compound & symmetry & theory & B$_0$ [GPa] \\
\hline
Be3ZnO4 & Amm2 & MACE-MPA-0 (machine-learned potential) & 158 \\